Crystal, Space group, Case, Functional, Remark, Result
rhombohedral Sb2Te3, R-3m, Re on Sb's site, r2SCAN+rVV10 with HSE06 band edges, a charge may not be stable; this method missed its lab check, lowest stable charge state -1 e
reactant complex of the gas-phase ligand exchange Al(CH3CH(CH3)O)(CH3)2 + Ga(CH3)3 → Al(CH3)3 + Ga(CH3CH(CH3)O)(CH3)2, -, singlet, PW6B95-D3(BJ)//ωB97X-D3(BJ), not checked against measurements, enthalpy relative to the separated reactants at 298 K -53.6 kJ mol⁻¹
P_Si–H complex near the Si(001)/HfSiO4 interface, -, "3.2 Å into the Si from interface 1, the upper (001) face of Si against HfSiO4", HSE06, one site in one model, total spin magnetic moment (q = 0) 0.00 μB
gaseous MnMe(CO)3, -, name: tricarbonyl(methyl)manganese, CCSD(T)//ωB97X-D3(BJ), not checked against measurements; a ground state's spin is unsure; spin-contaminated, vertical electron affinity 1.27 eV; EA_adiab 1.72 eV
amorphous-phase Ga2O3, -, "Ga atom (bonded to 4 O; 3.56 Å from the defect) at interstitial H (charge +1; as a hydroxyl; nearest metals Ga at 2.3 Å, Ga at 2.4 Å, Ga at 2.7 Å, Ga at 2.7 Å and Ga at 3.0 Å)", LAK on r2SCAN geometries, such values missed their lab check; a learned potential made the glass, C_Q(⁷¹Ga) 21.6 MHz
cubic Al4 As1 Sb3, #215, "Sb-site F, an ordered alloy", HSE06, -, highest stable charge state 2 e
amorphous In-Ga-O with In:Ga = 2:1, -, "O atom (bonded to 1 In and 2 Ga at 1.85 to 2.14 Å), defect-free, quenched sample 3", HSE06 on r2SCAN geometries, such values missed their lab check; a learned potential made the glass, C_Q(¹⁷O) -2.97 MHz
gas-phase dissociative ionization e⁻ + La(tBu)Cl2 → La(tBu)Cl⁺ (rearranged) + Cl + 2 e⁻, -, -, CCSD(T)//ωB97X-D3(BJ), not checked against measurements, thermodynamic energy threshold E_thr at 0 K 10.43 eV
bare anatase TiO2(101), -, "Ti atom (bonded to 4 Cl, and to 2 O of the surface) of intact adsorbed TiCl4, coverage 0.86 per nm²", r2SCAN on r2SCAN+rVV10 geometries, -, "ground-state Bader charge of Ti 2.15 e; net Bader charge of the core-ionized titanium atom, core-hole charge included 1.89 e; gain in QTAIM electron population of the adsorbate due to the core hole (exaggerates the charge transfer) 0.58"
cubic RhAl (rhodium aluminide), #221, "random substitution of rhodium by nickel, 11.8 per 100 lattice sites, or 24% of the Rh sites", PBEsol, -, N(E_F) 0.44 states/(eV atom)
the reaction Mo(CH2CHCH2)Cp(CO)2* → Mo(cyclo[CCHCHCHCH])(CH2CHCH2)(CO)2* + H* on Mo(110) precovered with 11.4 O per nm², -, 1.75 nm² cell, r2SCAN+rVV10//rev-vdW-DF2, "the same calculation in rev-vdW-DF2 missed its lab check on clean surfaces' barriers; the layer has a lower arrangement that the search missed; the layer rearranges into a higher form than its reference, and a lower one may exist; it binds differently on the clean surface", difference in gas-referenced transition-state energy between the covered and clean surfaces (covered − clean) 4.56 eV
V_Ga near the interface of Si3N4 on the polar faces of Al0.25Ga0.75N, -, "3.9 Å into the Al0.25Ga0.75N from interface 2, the N face, (000-1), of Al0.25Ga0.75N against Si3N4, at a site bonded to 4 N", HSE06, one site in one model; this method missed its lab check, isotropic 14N hyperfine parameter at the most spin-polarized atom in charge state +1 8.5 MHz
bare Co(0001), -, "surface Co atom (bonded to H and 9 Co, and to P of the adsorbate; 0.1 Å above the adsorbate-free surface's top heavy atom) beside intact adsorbed PH3, coverage 1.19 per nm²", PBEsol ΔSCF on r2SCAN+rVV10 geometries, "its lab check passed, but had no case like this; its calibration, in a metal, may not carry over; at best metastable, as a reacted form is lower; about the mean of a spin-split line", "Co 2p3/2 core-level binding energy (CLBE, Fermi-level reference, aligned to one measured peak) 778.35 eV"
the aqueous cleavage of the Si-N bond of Si(NHSiH3)(NH2)2-NH2 (a cluster model of silicon nitride) by H3PO4 with H3O⁺, -, "3 further explicit waters, etchant at 1 mol/L, its parts already together, associative path", ωB97M-V/SMD//B3LYP-D4, this method missed its lab check; the change with temperature is unreliable; ωB97M-V's Si-N barriers are far below those from measured etch rates, Gibbs free energy of activation ΔG‡ at 80 °C for the greatest climb from the reactants or any previously reached minimum (whether or not on the path) 32.6 kJ mol⁻¹; log10 of the Eyring rate constant per bond (s⁻¹) at 80 °C and 1 M preassociated etchant 8.0; Gibbs free energy of activation ΔG‡ at 160 °C for the greatest climb from the reactants or any previously reached minimum (whether or not on the path) 31.4 kJ mol⁻¹; log10 of the Eyring rate constant per bond (s⁻¹) at 160 °C and 1 M preassociated etchant 9.2
HCOOH* → HCOO* + H* on acac-precovered Ru(10-15) (1.8 acac/nm²), -, "1.69 nm² cell, acac: acetylacetonate", harmonic transition-state theory on rev-vdW-DF2, "this method missed its lab check on clean surfaces' barriers; the barrier may be far too high, as the path may not begin at the reactant's lowest pose", log10(k_f/s⁻¹) at 200 °C 11.0; log10(k_f/s⁻¹) at 300 °C 11.6; log10(k_f/s⁻¹) at 400 °C 12.0; log10 of the reverse reaction rate per site in s⁻¹ at unit coverages and 300 °C 0.2
short-circuited RuAl(110)/HfO2(001)/RuAl(110) capacitor with a ferroelectric Pca2_1 film, -, "8 cation planes thick, CsCl-type RuAl strained to fit the film, abrupt single-domain model, polarization counted from cubic fluorite", PBEsol on r2SCAN+rVV10 geometries, not checked against measurements, internal electric field along the film normal (positive along the polarization) 3.6 MV/cm
the reaction PtCl2(CO)2* → PtCl(CO)2* + Cl* on Si-terminated PtSi(011) (axes b < a < c) precovered with 5.7 I per nm², -, 1.58 nm² cell, rev-vdW-DF2, "this method missed its lab check on clean surfaces' barriers; the barrier may be far too high, as the top wasn't joined to the reactant; any barrier to entering the layer is left out; no saddle, as the path falls straight to the products", peak energy of the proposed reaction pathway with respect to the gaseous reactant 0.18 eV
antipolar Pbca phase of Hf0.5Zr0.5O2 with uncompensated oxygen vacancies at 1.56% of the oxygen sites, -, "clamped to the polar phase's (111) plane at -2% biaxial strain, in its own lowest orientation, one quasi-random Hf16Zr16O63 cell", PBEsol, not checked against measurements, relative energy with respect to the ferroelectric Pca2_1 film -20.0 meV per formula unit
amorphous In-Zn-O with In:Zn = 1:2, -, "Zn atom (bonded to 4 O; 3.56 Å from the defect) at an O vacancy (charge +2; the missing O was bonded to 1 In and 3 Zn; nearest metals Zn at 2.3 Å, In at 2.4 Å, Zn at 2.8 Å, Zn at 2.9 Å and Zn at 3.0 Å)", r2SCAN, "not checked against measurements; a learned potential made the glass; without the cell's charged background, about 0.2 eV higher per unit of positive charge; with the core hole its sign may differ", "Zn 1s binding energy shift without final-state effects, relative to the Zn average in the defect-free film 0.10 eV; initial-state zinc 1s core-electron binding energy minus that of the same atom without the defect 0.35 eV"
trigonal V2N (divanadium nitride), #162, Ti diffusing interstitially, optB86b-vdW on r2SCAN geometries, not checked against measurements; a lower path may be missing, "3D migration barrier 1.53 eV; formation energy of the highest transition state for Ti migration, referenced to bulk Ti 5.97 eV; migration barrier for purely interstitial diffusion, without occupying a host lattice site 1.04 eV"
CH2CH2I adsorbed on Rh(111) already carrying 3.0 PF3 adsorbates per square nanometre, -, 1.01 nm² cell, rev-vdW-DF2, an adsorbed state may be short-lived, total net Bader charge summed over the adsorbate atoms 0.24 e; adsorption-induced work function shift Δφ -0.45 eV; ω_max of the adsorbate (harmonic) 3057 cm⁻¹
amorphous Ga-Zn-O with Ga:Zn = 2:1, -, "O atom (bonded to 2 Ga and 2 Zn; to 2 Ga and 1 Zn without the defect; 2.57 Å from the defect) at an O vacancy with one H 3.6 Å away (charge -1; as H on metal; the missing O was bonded to 2 Ga and 1 Zn; the metals nearest to the vacant site are Ga at 1.5 Å, Ga at 1.6 Å, Zn at 2.1 Å, Ga at 3.2 Å and Ga at 3.2 Å)", r2SCAN, "not checked against measurements; a learned potential made the glass; metals trap two of the electrons; includes a lasting rearrangement of the glass; without the cell's charged background, about 0.2 eV higher per unit of positive charge; with the core hole its sign may differ", "O 1s binding energy shift without final-state effects, relative to the O average in the defect-free film -0.23 eV; initial-state oxygen 1s core-electron binding energy minus that of the same atom without the defect 0.02 eV"
β-Si3N4(0001) with 6.0 NH2 and 6.0 NH per nm², -, "reaction N-H* + BF3 → N-BF2* + HF (first ligand exchange), 1.50 nm² cell", RPBE//r2SCAN+rVV10, not checked against measurements, "binding energy of the reactant to the surface (negative if bound) -0.79 eV; ΔE_rxn (separated reactants → separated products) 0.19 eV; ΔE (separated reactants → adsorbed products, before desorption) 0.24 eV; gaseous product desorption energy -0.05 eV"
gas-phase dissociation P(NEt2)2(OH)⁺ → P(NEt2)(OH) + NEt2⁺ (rearranged), -, -, ωB97M-V//ωB97X-D3(BJ), not checked against measurements, dissociation energy D_0 1.11 eV
a Si vacancy near the interface of SiO2 on 4H-SiC(1-100), -, "1.1 Å into the 4H-SiC from interface 2, at a site bonded to 3 C + 1 O", HISS, one site in one model; the defect moves or rebonds away from this site; the same calculation in HSE06 missed its lab check, effective correlation energy U for defect charge q = +1 0.54 eV
interface model 2 of SiO2 on Si(001), -, "Si dangling bond (backed by three Si, a model of the Pb1 centre) near the interface, 1.1 Å into the Si from interface 2, total charge 0, reaction: Si• + HF → Si-F + H", r2SCAN+rVV10, "one path at one site in one model; the released atom ends up bonded, not free; an end point may not be fully relaxed; the products have a lower arrangement; not checked against measurements", final-state energy relative to the isolated neutral dangling bond and gas-phase HF -0.48 eV
CH3OH adsorbed on the Si/Ti termination of Ti5Si3(0001), -, -, optB88-vdW//rev-vdW-DF2, the same calculation in rev-vdW-DF2 missed its lab check on binding energies; the program warned about an electronic state, "G_ads (harmonic), 10 Pa, 200 °C 0.10 eV; G_ads (harmonic), 10 Pa, 300 °C 0.33 eV; G_ads (harmonic), 10 Pa, 400 °C 0.56 eV"
clean (110) surface of tantalum, -, "Si atom (bonded to 2 N and 2 C) of intact adsorbed SiMe2(NMe2)2, coverage 0.81 per nm²", RPBE ΔSCF on r2SCAN+rVV10 geometries, "its lab check passed, but had no case like this; at best metastable, as a reacted form is lower", "Si 2p3/2 core-level binding energy (CLBE, Fermi-level reference, aligned to one measured peak) 102.06 eV"
H-terminated 4H-SiC(000-1) (one H per top C) with 12.2 H per nm² replaced by I, -, "removal of one surface atom as CI4(g), 0.98 nm² cell", HSE06//r2SCAN+rVV10, "not checked against measurements; a rebuilt layer, which a real surface needn't reach; an upper bound; on the hexagonally stacked one of this polytype's two terraces", "ΔE_removal at the most favorable site found, with any ligands drawn from the surface 5.37 eV"
"reactant-side complex (gas-phase ligand exchange, NbF5 + SiCl(CH3)3 → NbClF4 + SiF(CH3)3)", -, singlet, ωB97M-V//ωB97X-D3(BJ), not checked against measurements, enthalpy relative to the separated reactants at 298 K -42.7 kJ mol⁻¹
the aqueous cleavage of the Ga-N bond of GaCl2(H2O)-NH2 (a cluster model of GaN) by H3PO4, -, "3 further explicit waters, etchant at 1 mol/L, a path on which the metal first binds the new group", LC-ωPBE-D3(BJ)/SMD//B3LYP-D4, "this method missed its lab check; the change with temperature is unreliable; the metal has fewer neighbors than in many solids, so may react far more easily than its film; the metal may hold too few waters; ωB97M-V's barriers on metals are below measured ones", "log₁₀(k_TST/s⁻¹) per bond (80 °C, [etchant] = 1 M) 5.1; log₁₀(k_TST/s⁻¹) per bond (160 °C, [etchant] = 1 M) 4.7"
BeSe, F-43m, "in tension along [100], other stresses relaxed", r2SCAN, past the first instability in r2SCAN, E_strain at tensile strain ε = 45% 992.2 meV per atom; E_strain at tensile strain ε = 47.5% 1083.9 meV per atom; E_strain at tensile strain ε = 50% 1176.4 meV per atom; E_strain at tensile strain ε = 52.5% 1269.3 meV per atom; E_strain at tensile strain ε = 55% 1362.0 meV per atom; E_strain at tensile strain ε = 57.5% 1453.9 meV per atom